Computed values

## hexagonal ScAuGa in P6$_{3}$mc, no. 186, (11-20) surface plane, 4.4 Å film
DFT-r2SCAN results
remark: doubtful: it includes the strain energy of another functional's geometry
surface energy: 1.4 J/m^2

## Ga2NAs in P3m1
RPBE results
density of states within about 0.2 eV of the Fermi energy: 0.134 states/eV per atom

## rhombohedral In$_{4}$AlAs$_{5}$ in R3m, no. 160
optB88-vdW results
calculated highest occupied to lowest unoccupied eigenvalue gap: 0.000 eV

## rhombohedral In$_{2}$PAs in R3m, no. 160, (11-20) surface plane, 8.5 Å film
PBEsol+D3 results
CBM depth below vacuum: 3.9 eV

## BaCo2As2 in I4/mmm
PW91 results
magnetization M: 0.1 Bohr magnetons per atom

## trigonal Ti$_{3}$CN$_{2}$ in P-3m1, no. 164
revTPSS results
density of states within about 0.4 eV of the Fermi energy: 0.360 states/eV per atom

## Fe2Ni in P-3m1, (0001) surface, 7.2 Å film
DFT-PBEsol results
average nearest-neighbor distance ⟨d$_{NN}$⟩: 2.346 Å
distance between the top and bottom atomic planes of the slab: 6.199 Å
minimum nearest-neighbour distance: 2.299 Å

## RuRhCoAl3 in Amm2, (010) surface, 6.2 Å film
DFT-PBE results
remark: doubtful: it includes the strain energy of another functional's geometry
surface energy: 2.3 J/m^2

## NbW in P21/m, (001) surface, 15.9 Å film
DFT-PBE results
average nearest-neighbor distance ⟨d$_{NN}$⟩: 2.719 Å
distance between the top and bottom atomic planes of the slab: 14.29 Å
minimum nearest-neighbour distance: 2.603 Å

## Si (silicon), two-dimensional (2D) nanosheet
DFT-HSE06 results
calculated band gap: 0.0 eV

## rhombohedral MnNiTe$_{2}$ in R-3m, no. 166, (11-20) surface plane, 7.6 Å film
DFT-PBEsol results
surface energy: 0.7 J/m^2

## MgO (magnesium oxide), (001) surface plane, 4.2 Å film
HSE06@PBE results
calculated E$_{g}$^dir: 4.976 eV
expt.: bulk MgO (rock-salt, Fm-3m): band gap 7.8 eV (approximate)

## CdCl2-type NiI2 in R-3m
MACE-MPA-0+D3(BJ) (machine-learned potential) results
remark: not the ground state
mean atomic volume: 28 Å^3/atom

## willemite-II Si3N4 in I-43d, neutral Si vacancy, 28-atom cell
RPBE results
net magnetic moment of the simulation cell (spin only): 4 Bohr magnetons
max. atomic spin moment m$_{s}$: 0.245 Bohr magnetons

## Zn4SeTe3 in R3m, Bi substituting for Te (site 3 of 3), 1 in 12
DFT-PBE results
remark: doubtful: the moment doesn't fit the electron count, so bands are partly filled on this k-mesh
net magnetic moment of the simulation cell (spin only): 0.558 Bohr magnetons
max. atomic spin moment m$_{s}$: 0.143 Bohr magnetons

## In$_{5}$GaSe$_{6}$, two-dimensional (2D) nanosheet
LAK results
remark: doubtful
valence band maximum below the vacuum level: 6.2 eV